PBEsol on HSE06 geometries run on wurtzite GaN (P63mc), Fe on Ga's site next to P on N's site, charge -1, spin 2, about Cs symmetry, nucleus: Ga with 4 N at 1.90 to 1.96 Å, 3.27 Å from the atom with the most spin, mean of 2 alike (remark: the isotropic part lacks core polarization) finished: Fermi contact term for ⁶⁹Ga = 11.3 MHz, ⁶⁹Ga anisotropic hyperfine parameter b (A∥ = a + 2b) = 0.76 MHz
r²SCAN on HSE06 geometries run on zinc-blende gallium phosphide (F-43m), S(P)–N(P) pair, charge 0, spin 1/2, about Cs symmetry, nucleus: Ga with 4 P at 2.36 to 2.37 Å, 7.33 Å from the atom with the most spin (remark: this charge is never the stable one; rough, as it's sensitive to the k-mesh; the isotropic part lacks core polarization; in a test radical the isotropic part was over 25% off the all-electron value) finished: Fermi contact term for ⁶⁹Ga = 95.2 MHz, ⁶⁹Ga anisotropic hyperfine parameter b (A∥ = a + 2b) = 2.42 MHz
PBEsol on HSE06 geometries run on monoclinic gallium(III) oxide, In(Ga)–Fe(Ga) pair, charge +1, spin 2, on the Ga site with 6 O at a mean 2.00 Å and the Ga site with 6 O at a mean 2.00 Å, about C1 symmetry, nucleus: Ga with 6 O at 1.91 to 2.13 Å, 3.03 Å from the atom with the most spin (remark: the ground state is unsure; the isotropic part lacks core polarization) finished: Fermi contact term for ⁶⁹Ga = 10.7 MHz, ⁶⁹Ga anisotropic hyperfine parameter b (A∥ = a + 2b) = 1.09 MHz